Calculated properties

Q: What does rev-vdW-DF2 give for cyclo[C(CH3)CH2CH2CH2CH]_ads → cyclo[C(CH3)CH2CH2CHCH]_ads + H_ads at the iridium (100) surface?
A: The carbon-hydrogen distance in the activated complex (bond being broken) is 1.49 angstrom, the abs(ν_imag) at the TS, rigid slab is 769 cm^-1, the net atomic Bader charges summed over the adsorbate in the transition state is 0.00 e and the change in forward activation energy on including zero-point energy is -0.11 eV.